Task: estimate the rev-vdW-DF2 result for the overall reaction MoCl5(g) + (39/4) SiH2I2(g) = MoSi2(s) + (5/4) SiCl4(g) + (13/2) SiHI3(g) + (13/2) H2(g) (remark: this method missed its lab check, putting depositions too far uphill).
Answer: reaction energy (electronic) -5.17 eV, Gibbs reaction energy at 200 °C, all gases at 1 bar each -6.45 eV, Gibbs reaction energy at 300 °C, all gases at 1 bar each -6.67 eV and Gibbs reaction energy at 400 °C, all gases at 1 bar each -6.91 eV

Task: estimate the rev-vdW-DF2 result for the reaction Pt(CH3)2(cod)(g) + 2 HCHO(g) → Pt(s) + 5 C2H2(g) + 2 CO(g) + 6 H2(g) (cod: 1,5-cyclooctadiene) (remark: this method missed its lab check, putting depositions too far uphill).
Answer: reaction energy (electronic) 13.43 eV, Gibbs reaction energy at 200 °C, all gases at 1 bar each 4.88 eV, Gibbs reaction energy at 300 °C, all gases at 1 bar each 3.43 eV and Gibbs reaction energy at 400 °C, all gases at 1 bar each 1.96 eV